{"compound": "ordered In0.6Ga0.4As0.2Sb0.8", "space_group": "R3m", "system": "-2.4% biaxial strain in the (0001) plane", "method": "MACE-MPA-0 (machine-learned potential)", "strain-induced change in total energy [meV per atom]": 11.10, "mean biaxial stress (tension positive) [GPa]": -2.306}
{"compound": "HfZrTi4N6", "space_group": "C2/m", "system": "+2.4% uniaxial strain along [001]", "method": "SevenNet-0 (machine-learned potential)", "strain-induced change in total energy [meV per atom]": 4.527, "uniaxial stress σ (positive in tension) [GPa]": 5.966}
{"compound": "Al2PSb", "space_group": "R3m", "system": "-0.5% biaxial strain in the (0001) plane", "method": "DFT (PBE)", "strain-induced change in total energy [meV per atom]": 0.602, "mean biaxial stress (tension positive) [GPa]": -0.683}
{"compound": "BiIr2NbS8", "space_group": "Pmn21", "system": "-2% biaxial strain in the (001) plane", "method": "PBE+D3(BJ)", "strain-induced change in total energy [meV per atom]": 10.04, "mean biaxial stress (tension positive) [GPa]": -4.105}
{"compound": "SrCuNiAs2", "space_group": "I-4m2", "system": "+1.5% uniaxial strain along [100]", "method": "DFT-LDA", "remark": "doubtful: it includes the strain energy of another functional's geometry", "strain-induced change in total energy [meV per atom]": 4.555}
{"compound": "ordered Hf0.5Zr0.5SnSe4", "space_group": "C2", "system": "-2% biaxial strain in the (010) plane", "method": "PET-MAD-S 1.6+D3(BJ) (machine-learned potential)", "strain-induced change in total energy [meV per atom]": 0.870, "mean biaxial stress (tension positive) [GPa]": -0.228}
{"compound": "cubic tungstia", "system": "-3% uniaxial strain along [001]", "method": "vdW-DF-cx", "strain-induced change in total energy [meV per atom]": 28.47, "uniaxial stress σ (positive in tension) [GPa]": -22.81}
{"compound": "Pd5NiGe3", "space_group": "Amm2", "system": "+3.6% uniaxial strain along [010], other dimensions held", "method": "MACE-MPA-0 (machine-learned potential)", "strain-induced change in total energy [meV per atom]": 12.01, "uniaxial stress σ (positive in tension) [GPa]": 6.736}
{"compound": "Al6PAs2Sb3", "space_group": "P3m1", "system": "+1.5% biaxial strain in the (0001) plane", "method": "PET-OMat-S (machine-learned potential)", "strain-induced change in total energy [meV per atom]": 4.393, "mean biaxial stress (tension positive) [GPa]": 1.752}
{"compound": "ordered Zr0.25Ti0.75O2", "space_group": "C222", "system": "+2.4% biaxial strain in the (010) plane", "method": "GFN1-xTB (tight binding)", "strain-induced change in total energy [meV per atom]": 7.547, "mean biaxial stress (tension positive) [GPa]": 4.618}
{"compound": "CoNiAs2", "space_group": "P-3m1", "system": "-1.6% uniaxial strain along [11-20]", "method": "PET-MAD-S 1.6 (machine-learned potential)", "strain-induced change in total energy [meV per atom]": 1.865, "uniaxial stress σ (positive in tension) [GPa]": -2.589}
{"compound": "Cs2GeCl6", "space_group": "Fm-3m", "system": "-2.25% biaxial strain in the (001) plane", "method": "DFT (PBEsol)", "strain-induced change in total energy [meV per atom]": 2.204, "mean biaxial stress (tension positive) [GPa]": -0.486}
{"compound": "zincblende aluminium nitride", "system": "+2.25% biaxial strain in the (111) plane, other dimensions held", "method": "MEAM (force field)", "strain-induced change in total energy [meV per atom]": 16.66, "mean biaxial stress (tension positive) [GPa]": 10.79}
{"compound": "Pt2NiAg2Cu7", "space_group": "Pmm2", "system": "-1% biaxial strain in the (001) plane", "method": "SevenNet-l3i5 (machine-learned potential)", "strain-induced change in total energy [meV per atom]": 1.337, "mean biaxial stress (tension positive) [GPa]": -1.620}
{"compound": "Be2MgZn2O5", "space_group": "Cm", "system": "-1.5% biaxial strain in the (001) plane", "method": "DFT (PBEsol)", "strain-induced change in total energy [meV per atom]": 2.649, "mean biaxial stress (tension positive) [GPa]": -2.953}
{"compound": "Ba3HfZr2O9", "space_group": "Cmmm", "system": "+3% biaxial strain in the (001) plane, other dimensions held", "method": "PET-OMAD-S (machine-learned potential)", "strain-induced change in total energy [meV per atom]": 28.80, "mean biaxial stress (tension positive) [GPa]": 9.798}
{"compound": "Pd2GeSi", "space_group": "Pmc21", "system": "+1.5% shear strain between [001] and [010]", "method": "SevenNet-0 (machine-learned potential)", "strain-induced change in total energy [meV per atom]": 0.422, "shearing stress [GPa]": 0.576}
{"compound": "Ta2CN", "space_group": "P3m1", "system": "-3% biaxial strain in the (0001) plane, other dimensions held", "method": "MACE-MPA-0 (machine-learned potential)", "strain-induced change in total energy [meV per atom]": 38.16, "mean biaxial stress (tension positive) [GPa]": -17.71}
{"compound": "MgSiN2", "space_group": "P3m1", "system": "+1% biaxial strain in the (0001) plane", "method": "RPBE", "strain-induced change in total energy [meV per atom]": 2.285, "mean biaxial stress (tension positive) [GPa]": 3.314}
{"compound": "ordered Sn1.5GeSi0.5N4", "space_group": "Pm", "system": "-2% biaxial strain in the (001) plane", "method": "PET-OMat-S (machine-learned potential)", "strain-induced change in total energy [meV per atom]": 8.494, "mean biaxial stress (tension positive) [GPa]": -4.759}
{"compound": "ordered Sn0.75Ge0.25O2", "space_group": "C2/m", "system": "+4.5% biaxial strain in the (010) plane", "method": "PET-OMat-S (machine-learned potential)", "strain-induced change in total energy [meV per atom]": 34.88, "mean biaxial stress (tension positive) [GPa]": 9.328}
{"compound": "MgH4ZnO4", "space_group": "P2/m", "system": "-1.2% biaxial strain in the (100) plane", "method": "PBE+D4", "strain-induced change in total energy [meV per atom]": 1.447, "mean biaxial stress (tension positive) [GPa]": -2.463}
{"compound": "TiMoRu2", "space_group": "P4/mmm", "system": "+3% uniaxial strain along [001]", "method": "DFT (PBE)", "remark": "doubtful", "strain-induced change in total energy [meV per atom]": 7.615}
{"compound": "ordered In0.75Ga0.25Se", "space_group": "P3m1", "system": "-1% biaxial strain in the (0001) plane", "method": "PET-OMAD-S+D3(BJ) (machine-learned potential)", "strain-induced change in total energy [meV per atom]": 1.545, "mean biaxial stress (tension positive) [GPa]": -0.946}